Computed values

At the HSE06-D3(BJ)//r²SCAN+rVV10 level, the reaction LaH* + F* + H2(g) → LaH2* + HF(g) at a top La atom (originally bonded to 9 F) on LaF₃ (0001) surface (1.33 nm² supercell) (remark: not checked against measurements) shows an energy of reaction for ligand uptake of 2.23 eV. At the RPBE-D3(0) on r²SCAN+rVV10 geometries level, a single CH₄ molecule on suspended graphene with a one-ring hexavacancy whose 6 edge carbons are substituted by nitrogen (remark: r2SCAN+rVV10 missed its lab check on the few such cases measured; the molecule can also react with the sheet; partly strain, at r2SCAN+rVV10's lattice constant) shows an energy at the translocation transition state relative to the isolated gas species and membrane of 1.41 eV and an energy difference between the permeation transition state and the physisorbed state of 1.58 eV. According to binary-encounter-Bethe (BEB) theory on Hartree-Fock orbitals with an ωB97M-V threshold, gaseous NMe3 (name: trimethylamine) (remark: not checked against measurements) has an incident electron energy at maximum ionization cross section of 76 eV. At the r²SCAN + SOC level, Li4Ba3Bi4 (space group Immm) (r2SCAN structure, axes a < b < c) (remark: without dispersion, so weakly bound layers or chains may lie too far apart) shows a ballistic conductance per unit area across the (001) plane of 0.0339 ×10¹⁵ S/m², a ballistic conductance per unit area across the (100) plane of 0.0824 ×10¹⁵ S/m², a ballistic conductance per unit area across the (010) plane of 0.0984 ×10¹⁵ S/m², a ballistic conductance per unit area across the (110) plane of 0.0923 ×10¹⁵ S/m², a ballistic conductance per unit area across the (101) plane of 0.0799 ×10¹⁵ S/m² and a ballistic conductance per unit area across the (011) plane of 0.0947 ×10¹⁵ S/m². According to r²SCAN+rVV10, one NO molecule in glassy phosphosilicate network of composition Si₃₂P₄O₇₄ with 0.125 P atoms per Si (bottleneck in one glass cell, saddle-point geometry, ring composition 7 Si + 2 P + 9 O, center-to-nearest-atom distance 1.5 Å in the unperturbed host, shortest contact r(N···O) = 2.16 Å) (remark: the glass is a bond-switching model; the search can miss sites where the gas takes an electron or reacts) has a molecular Bader charge of -0.11 e, a proportion of the isolated molecule's spin that remains localised on it of 0.99, an intramolecular bond distance of 1.179 Å, a Δr_max of the host atoms of 0.91 Å and a glass strain energy of 0.49 eV. According to rev-vdW-DF2, OC(O)CC(O)CFO(ads) → OC(O)CC(O)CO(ads) + F(ads) on the Cu(111) surface (remark: not checked against measurements) has a reaction energy at infinite separation of the adsorbed species of 0.56 eV. At the ωB97M-V//ωB97X-D3(BJ) level, the gas-phase protolysis Ti(N(CH3)2)4 + N2H4 → Ti(N(CH3)2)3(NH2NH) + HN(CH3)2 (remark: this method missed its lab check on transition metals' reaction enthalpies) shows an enthalpy of reaction at 298 K of -12.6 kJ mol⁻¹, a Gibbs free energy change for the reaction at 100 °C and 1 bar of -17.4 kJ mol⁻¹, a Gibbs free energy change for the reaction at 200 °C and 1 bar of -19.3 kJ mol⁻¹, a Gibbs free energy change for the reaction at 300 °C and 1 bar of -21.3 kJ mol⁻¹ and a Gibbs free energy change for the reaction at 400 °C and 1 bar of -23.4 kJ mol⁻¹. According to scalar-relativistic r²SCAN, an isolated pair of neutral I and Lu atoms (lowest electronic state found, positive if the Lu end is positive) has a dipole moment with the atoms 0.4 Å apart of 2.72 D, a dipole moment with the atoms 0.45 Å apart of 2.99 D, a dipole moment with the atoms 0.5 Å apart of 7.28 D, a dipole moment with the atoms 0.6 Å apart of 5.75 D, a dipole moment with the atoms 0.7 Å apart of 4.79 D and a dipole moment with the atoms 0.8 Å apart of 3.90 D. According to r²SCAN+rVV10, a polar o-phase (Pca21) HfO₂ (101) film with 8 layers of metal ions and vacuum on both sides (polar axis along c, 1 HF adsorbed on each surface per 36 Å² cell) (remark: not checked against measurements; sensitive to the arrangement of H; the k-mesh can miss a band edge) has an electron affinity E_vac − EC (bulk EC, surface with positive bound polarization charge) of 1.69 eV and a bulk-referenced electron affinity (negative polarization face) of 4.30 eV. At the r²SCAN molecular dynamics level, a lattice Al atom given an initial recoil energy in alumina (Al₂O₃) (corundum lattice, 190-atom box at 0 K, 29.7 eV transferred to an atom with 6 bonds to O, knocking it away from a bond partner roughly 3° off their bond line, 14° from heading straight at a bonded atom, inclined 61° to the c-axis, O atom 1.9 Å ahead lying 0.5 Å off the initial line of flight, single simulation) shows a PKA displacement at t = 37.24 fs of 1.85 Å, a PKA displacement at t = 55.49 fs of 1.80 Å, a PKA displacement at t = 81.74 fs of 1.53 Å, a PKA displacement at t = 120.12 fs of 0.50 Å, a PKA displacement at t = 181.27 fs of 0.25 Å and a PKA displacement at t = 270.56 fs of 0.06 Å. At the r²SCAN+rVV10 level, the band of the antisymmetric Sn-H stretch of SnH3 bonded to Si (2 modes per cell) at the reacting site after the step SnH4(g) → SnH3* + H* (at an adatom and the nearest rest atom (bare Si and bare Si)) on clean Si(111)-2×2 with adatoms (1.5 nm² surface cell) (remark: the product may have lower forms) shows a harmonic band position averaged over modes with intensities as weights of 1905 cm-1, a ν_anh (Morse estimate) of 1840 cm-1 and a harmonic frequency ω of the deuterated analog (D for H) of 1354 cm-1. At the DD-PBE0 level, a peroxide defect (q = +2) formed by hole self-trapping in amorphous Ga-Zn oxide with Ga:Zn = 1:5 (residing within a few Å of an O atom with states at the top of the valence band, original first shell: Zn at 1.89, 1.90 and 1.92 Å) (remark: a learned potential made the glass; not checked against measurements, and a related check on crystals missed; one site in one model) shows a (+2/0) level's depth below the conduction band minimum of 2.39 eV and a (+2/0) level relative to the valence band maximum of 1.27 eV. According to r²SCAN+rVV10, AlMe2Cl on the (10-10) face of bare GaN (molecular adsorption, coverage 1.01 nm⁻²) (remark: at best metastable, as a reacted form is lower in r2SCAN+rVV10) has a surface distortion energy of 0.33 eV, a deformation energy of the adsorbate of 1.00 eV, an E_int between the deformed adsorbate and surface of -4.27 eV and a nonlocal dispersion contribution to the adsorption energy of -0.42 eV. According to HSE06 on r²SCAN+rVV10 geometries, a wurtzite ZnO (0001) slab model (space group P63mc, 6 cation layers, no substrate) (bare, faces named by its polarization as cut) (remark: not checked against measurements; the film left that phase as it relaxed, and what it became depends on the search; the k-mesh can miss a band edge) has an IP of the P+ surface of 6.11 eV, an ionisation potential at the negatively polarised face of 6.11 eV, an E_vac − E_CBM at the positive polar face of 3.18 eV, an electron affinity of the negative polar surface of 3.17 eV and a calculated band gap Eg (counting any surface states) of 2.94 eV. At the harmonic transition-state theory on RPBE//rev-vdW-DF2 level, SiCl₃CH₃* → CH₃* + SiCl₃* on the Si-terminated (10-11) surface of hexagonal MoSi₂ shows a log10 of the reverse rate constant in s⁻¹ at 300 °C, per site at unit coverages of -5.6 and a log₁₀ of the surface reaction probability per collision from the gas phase at 300 °C of -25.0. According to HSE06 on r²SCAN geometries, a Zn atom (neighbours O at 1.90, 1.95, 2.03 and 2.14 Å; H at 2.02 Å; nearest metal Zn at 2.83 Å; 2.02 Å from the defect) at interstitial H (charge 0; as H on metal; nearest metals Zn at 1.7 Å, Zn at 2.0 Å, Zn at 2.0 Å, Zn at 2.7 Å and Zn at 3.1 Å) in amorphous In-Zn oxide (In:Zn = 1:3) (remark: a learned potential made the glass; the structure isn't a minimum in HSE06; the isotropic part lacks core polarization; this form is never the stable one in HSE06) has a Fermi contact term a_iso for ⁶⁷Zn of -22.9 MHz, a principal ⁶⁷Zn hyperfine coupling constant of smallest magnitude of -20.3 MHz, an intermediate-magnitude principal value of the ⁶⁷Zn hyperfine tensor of -22.4 MHz and a principal ⁶⁷Zn hyperfine coupling constant of largest magnitude of -25.9 MHz.